Computed values

Formula, System, Method, Remark, Result
a-InGaZnO4 obtained at a quenching rate of 270 K ps⁻¹, "O atom (bonded to 2 In and 1 Ga at 1.84 to 2.13 Å), defect-free, quenched sample 8", LAK on r2SCAN geometries, such values missed their lab check; a learned potential made the glass, ¹⁷O C_Q 4.73 MHz
NH2-terminated α-cristobalite SiO2(101) (4.9 NH2/nm²), "reaction NH2* + BuSH → SBu* + NH3 (BuSH = butanethiol), 1.63 nm² cell", ωB97M-V//r2SCAN+rVV10, "not checked against measurements; the slab has a lower form; the surface is metastable, as it has a lower form", reaction energy from the separated reactants to the separated products -0.02 eV
an isolated pair of neutral Mg and Au atoms, "lowest electronic state found, relative to the separate atoms", scalar-relativistic r2SCAN, not checked against measurements, E_int at R = 1.2 Å 48.11 eV; E_int at R = 1.3 Å 30.67 eV; E_int at R = 1.4 Å 19.39 eV; E_int at R = 1.5 Å 12.00 eV; E_int at R = 1.6 Å 7.088 eV; E_int at R = 1.8 Å 1.584 eV
H_i in a-In-Zn-O (In:Zn = 1:5), "150-atom sample no. 2, Fermi level at the conduction band minimum, against ½H2", HISS, "a learned potential made the glass; the activation energy is too high, to judge by measurements", "E_form,min + E_mig (long-range), charge +1 0.33 eV"
H* on Si-terminated TiSi(210) (lattice constants b < c < a), -, optB88-vdW//rev-vdW-DF2, the same calculation in rev-vdW-DF2 missed its lab check, formation energy with H2(g) as the reference state -0.21 eV
unsupported ultrathin film of rutile-phase GeO2 (P42/mnm) consisting of 5 cation planes parallel to (100), bare, HSE06 on r2SCAN+rVV10 geometries, not checked against measurements, "γ_surf (mean of both faces) 1.0 J m-2; E − E_bulk(rutile, P42/mnm) 327.4 meV per cation; absolute difference in E_vac between the top and bottom surfaces 0.00 eV"
the reaction MoCp(CO)2* → Mo(CO)2* + (Cp)* on Mo(321), -, rev-vdW-DF2, "the saddle has no imaginary mode on a rigid slab; the barrier may be too low, as DFT didn't follow the whole path; the saddle is mainly another motion than the bond's breaking", stretched Mo-C bond length in the TS geometry (bond breaking) 3.50 Å; q_Bader(ads) at the TS -2.66 e; ZPE(TS) − ZPE(reactant state) -0.12 eV
aqueous reaction of HCl with NbO(OH)2-NHNbO(OH)2 (a model cluster for the oxidised surface of niobium nitride) that breaks the Nb–N bond, "3 further explicit waters, etchant at 1 mol/L, its parts already together, a path on which the metal first binds the new group", r2SCAN-D4/SMD//B3LYP-D4, "this method missed its lab check; rough, as its top isn't a saddle; the metal has fewer neighbors than in many solids, so may react far more easily than its film; the metal may hold too few waters; ωB97M-V's barriers on metals are below measured ones; forms with a further bridge, which can be much lower, were left out", largest free energy barrier at 25 °C measured from the reactants or any preceding minimum 25.5 kJ mol⁻¹; log10 of the Eyring rate constant per bond (s⁻¹) at 25 °C and 1 M preassociated etchant 8.3